Ca3BeTiN4 (Pnna) (gap: HSE06, wavelength: 589, thickness: 500) was studied in PBEsol with independent particles and HSE06's gap, at 589 nm, where its index of refraction at λ = 589 nm (if hν is below the direct bandgap) equals 2.49 and its optical birefringence at λ = 589 nm (provided ħω is below the direct bandgap) equals 0.124.
Within r2SCAN with independent particles and HSE06's gap, at 589 nm, KCdF3 (P4/mbm, tetragonal) (gap: HSE06, wavelength: 589, thickness: 500) is found to have an index of refraction at λ = 589 nm (if hν is below the direct bandgap) of 1.49 and an optical birefringence at λ = 589 nm (provided ħω is below the direct bandgap) of 0.004.
Within r2SCAN+rVV10 with independent particles and G0W0's gap, at 589 nm, Tc4O11F6 (P-1, triclinic) (gap: G0W0, wavelength: 589, thickness: 500) is found to have an index of refraction at λ = 589 nm (if hν is below the direct bandgap) of 2.30 and an optical birefringence at λ = 589 nm (provided ħω is below the direct bandgap) of 0.364.
Li3Au2I5 (C222_1, orthorhombic) (gap: HSE06, wavelength: 589, thickness: 500) was studied in r2SCAN+rVV10 with independent particles and HSE06's gap, at 589 nm, where its index of refraction at λ = 589 nm (if hν is below the direct bandgap) equals 2.13 and its optical birefringence at λ = 589 nm (provided ħω is below the direct bandgap) equals 0.087.